Within PBEsol, La3Cd5In (P-62m, hexagonal) is found to have a magnetization M of 0.00 Bohr magnetons per atom.
K2LiOCl (P4/mmm) was studied in HSE06, where its calculated smallest direct gap equals 4.02 eV.